Calculated properties

formula & system & functional & remark & result \\
\hline
α-cristobalite SiO$_2$(101) slab with 4.9 single Si–OH groups per square nanometer of surface & reaction O-SiH3* + Me2NNH2 → O-SiH2(NHNMe2)* + H2 (co-reactant's ligand exchange; following O-H* + SiH3(NiPr2) → O-SiH3* + HNiPr2; the grafted Si is bonded to one O of the surface), periodic cell with a 1.63 nm² cross section & RPBE//r²SCAN+rVV10 & r2SCAN+rVV10 missed its lab check on barriers & energy barrier relative to the adsorbed reactants 1.39 eV; saddle-point energy relative to the reactant asymptote 1.21 eV; reverse activation barrier E$_a$,r with respect to the adsorbed products 1.64 eV \\
β-phase Si$_3$N$_4$(0001) with surface group densities of 6.0 nm⁻² (NH$_2$) and 6.0 nm⁻² (NH) & reaction N-SiH2(NEt2)* + NH2 → N-SiH2(NH2)* + NEt2 (ligand's substitution by a radical; following N-H* + SiH2(NEt2)2 → N-SiH2(NEt2)* + HNEt2; the grafted Si is bonded to one NH of the surface), 1.50 nm² slab cell & HSE06-D3(BJ)//r²SCAN+rVV10 & not checked against measurements & barrier height with respect to the start of the path 0.26 eV; ΔE$_{TS}$ with reactants at infinite separation as reference -0.03 eV; E$_b$,rev referenced to the adsorbed products 0.77 eV; overall activation energy, largest rise from any state to a later one, with desorption included 0.29 eV \\
Ge(111) with a single hydrogen atom chemisorbed on each first-layer germanium atom & etch step (*Ge)GeH(OH)2 + HF(g) → *GeH + GeHF(OH)2(g) (HF breaking the last Ge-Ge back bond), periodic slab with a lateral area of 1.25 nm² & RPBE//r²SCAN+rVV10 & r2SCAN+rVV10 missed its lab check on barriers & activation barrier relative to the adsorbed reactants 1.84 eV; saddle-point energy relative to the separated-reactant asymptote 1.59 eV; reverse activation barrier with respect to the adsorbed final state 1.69 eV \\
Si0.5Ge0.5(100), with OH on each dimer's Si and H on its Ge, on alternate sides of the row & etch step (*Ge)2(*GeH)Si(OH) + H2O(g) + H2O(g) → (*Ge)(*GeH)Si(OH)2 + *GeH + H2O(g) (H2O breaking the Si-Ge back bond, with a second H2O as the proton's relay), at the Si that starts bonded to O at 1.66, Ge at 2.39, Ge at 2.39 and Ge at 2.46 Å, whose 2.39 Å bond breaks, 1.22 nm² cell & HSE06-D3(BJ)//r²SCAN+rVV10 & r2SCAN+rVV10 missed its lab check on barriers; one random arrangement of the alloy & activation barrier relative to the adsorbed reactants 1.76 eV; saddle-point energy relative to the separated-reactant asymptote 0.50 eV; reverse activation barrier with respect to the adsorbed final state 1.24 eV \\